According to DFT (PBEsol), orthorhombic KHg2InSe4 (space group I222, #23) (under +4.5% shear between [100] and [010]) (remark: without LO-TO splitting) has a highest-frequency Γ mode without LO–TO splitting of 242 cm⁻¹.
According to revTPSS, Pb2Cd2S3Te (space group R3m) has a conduction-band effective mass of 0.73 m₀.
According to r2SCAN meta-GGA, WC-type ZrS (space group P-6m2) (-2% biaxial strain in the (10-10) plane) (remark: without LO-TO splitting) has a highest-frequency Γ mode without LO–TO splitting of 340 cm⁻¹.
At the r2SCAN meta-GGA level, cubic Ta3Hg (space group Pm-3n, #223) shows a theoretical density of 16.89 g cm⁻³, an average nearest-neighbor distance of 2.711 Å, a unit-cell edge length a of 5.267 Å and a ⟨d⟩ from the Hg site to its 12 NNs of 2.945 Å.
According to PET-MAD-S 1.6 (machine-learned potential), monoclinic La2Rh2Ag (space group P2/m, #10) (+1.2% biaxial strain parallel to (001)) has a lowest zone-center optical phonon frequency (negative if imaginary) of 50.99 cm⁻¹.
At the HSE06 hybrid DFT level, cubic SrCaPtCu (space group F-43m, #216) (at the lattice parameters of SrCaPtAu) shows a DOS within ~0.2 eV of EF of 0.412 states/eV per atom and an average Fermi velocity of 7.064 10⁵ m/s.
According to EAM (force field), tetragonal FePdCu2 (space group P4mm, #99) (+2% strain applied along the [100] axis) has an average volume per atom of 12.8 Å3/atom.
According to HSE06 hybrid DFT, orthorhombic Zr2Ru3PtSi3 (space group Amm2, #38) (remark: doubtful: it includes the strain energy of another functional's geometry) has a ΔHf of -0.95 eV atom⁻¹.
According to DFT (PBEsol), orthorhombic Sr2PtO4 (space group Cmmm, #65) has a lowest zone-center optical phonon frequency (negative if imaginary) of 84.98 cm⁻¹.
According to WC, ScZr3 (space group P4/mmm) has a DOS within ~0.2 eV of EF of 1.580 states/eV per atom and an average Fermi velocity of 2.407 10⁵ m/s.
At the PBEsol+D3 level, BSi2Sb (space group I-42d) (on the lattice of BSi2As) shows a DOS within ~0.2 eV of EF of 0.090 states/eV per atom.
According to DFT (PBEsol), orthorhombic Cu2In (space group Cmcm, #63) (P = 8 GPa) has a computed energy gap of 0.00 eV.